Crystal & Symmetry & Method & Formation energy [eV/atom] \\
\hline
RuPtNi2Ge2 & No. 99 & PET-OMat-S (machine-learned potential) & -0.3 \\